Formula; Case; Functional; Remark; Quadrupole coupling C_Q of ¹¹⁵In [MHz]
amorphous InGaZnO₄ cooled from the melt at 270 K/ps; "In atom (bonded to 6 O; 2.75 Å from the defect) at interstitial H (charge -1; as a hydroxyl; nearest metals Ga at 2.5 Å, Zn at 2.6 Å, Zn at 2.7 Å, In at 2.7 Å and Zn at 2.8 Å)"; HSE06 on r²SCAN geometries; "such values missed their lab check, which had only other elements; a learned potential made the glass; it may ionize in a larger cell; metals trap two of the electrons, and in HSE06 such forms are almost never as stable as charge +1; includes a lasting rearrangement of the glass"; 212